Formula & Symmetry & Case & measured & Functional & Remark & Result \\
\hline
monoclinic HfO2 & P21/c & Si on Hf's site next to a vacancy of O, charge -1, spin 1/2, on the O site with 3 Hf at a mean 2.08 Å, about C1 symmetry, nucleus: Hf with 7 O at 2.03 to 2.25 Å, 3.41 Å from the atom with the most spin & - & r2SCAN on HSE06 geometries & the isotropic part lacks core polarization & isotropic ¹⁷⁷Hf hyperfine coupling a 17.1 MHz; axial ¹⁷⁷Hf hyperfine coupling b (A∥ = a + 2b) 0.76 MHz \\
Ge & - & Cu$_\text{Ge}$, net spin 2 μB at charge -1 and 1 μB at charge -2 & Ge (Fd-3m): defect level above the valence band = 0.33 eV (for Cu, second acceptor level, Cu2-), defect level below the conduction band = 0.26 eV (for Cu, acceptor, substitutional, 2-/3-, Hall vs temperature) & HISS & the spin is unsure; this method missed its lab check & transition level above valence band (-1/-2) 0.47 eV; transition level below conduction band (-1/-2) 0.59 eV \\